Simulation summary

crystal & space group & system & method & ΔE between dopant acceptor level EA and nearest band edge [eV] \\
\hline
orthorhombic silver aluminium oxide & - & Be-on-Al substitution & derived from HSE06, and from the study of a defect (r2SCAN, against HSE06's band edges) & 1.17 \\
Mg₃B₂N₄ & P2/c & Li-on-Mg substitution & derived from HSE06, and from the study of a defect (r2SCAN, against HSE06's band edges, with one trapped carrier's self-interaction removed) & 1.64 \\
KSr₂Y₂Ge₂O₁₂As & I4₁/acd & Ga-on-Ge substitution & derived from HSE06, and from the study of a defect (r2SCAN, against HSE06's band edges, with one trapped carrier's self-interaction removed) & 1.86 \\
Zn₂CdO₃ & R3m & Li-on-Zn substitution & derived from HSE06 and from a hydrogen-like model (on r2SCAN+rVV10's band mass) & 0.18 \\
BeMg₂Te₃ & Cmc2₁ & Li-on-Mg substitution & derived from HSE06, and from the study of a defect (r2SCAN+rVV10, against HSE06's band edges, with one trapped carrier's self-interaction removed) & 0.50 \\
CsSbSe2 & P21/c & Sn on Sb's site & derived from HSE06, and from the study of a defect (r2SCAN, against HSE06's band edges) & 1.02 \\
GaZnON & Pmn2₁ & Li-on-Zn substitution & derived from HSE06, and from the study of a defect (r2SCAN, against HSE06's band edges, with one trapped carrier's self-interaction removed) & 0.96 \\
Al₁₀Ga₄Sr₁₂O₃₂Te & I4̄ & Na-on-Sr substitution & derived from HSE06, and from the study of a defect (r2SCAN, against HSE06's band edges, with one trapped carrier's self-interaction removed) & 1.08 \\
lambda-ditantalum pentoxide & - & Zr-on-Ta substitution & derived from HSE06, and from the study of a defect (r2SCAN, against HSE06's band edges, with one trapped carrier's self-interaction removed) & 0.30 \\
GeSe₂O₆ & Pa3̄ & As-on-Se substitution & derived from HSE06, and from the study of a defect (r2SCAN+rVV10, against HSE06's band edges, with one trapped carrier's self-interaction removed) & 2.60 \\
CdAsSe2Br & C2/m & Ge on As's site & derived from HSE06, and from the study of a defect (r2SCAN+rVV10, against HSE06's band edges) & 0.40 \\
weberite-type NbLa₃O₇ & Pnma & Ca-on-La substitution & derived from HSE06, and from the study of a defect (r2SCAN, against HSE06's band edges) & 0.91 \\